First-principles data

PbAt2, 2D form / HSE12 / IP 6.54 eV
Sc2Se3, sheet, two layers, turned 180°, Se over a deeper Se / r2SCAN+D3(BJ) / IP 6.65 eV
CrSCl, 2D form, two layers, turned 180°, Cl over Cr / DFT-LDA (remark: doubtful) / IP 6.33 eV
NbS2H, 2D form, two layers, turned 180°, S over S / TASK / IP 6.73 eV
PbZnSeTe, 2D form, two layers, parallel, Se over Zn / v2-sregTM (remark: doubtful) / IP 5.43 eV
CdBr2, 2D form, two layers, turned 180°, Br over Br / PBEsol+D3 / IP 7.32 eV
ordered Sn0.5Ge0.5Te, 2D form / HSE06 hybrid DFT (remark: doubtful) / IP 5.06 eV
Mn2Ga2Se5, sheet / HSE06 hybrid DFT (remark: not the ground state) / IP 4.52 eV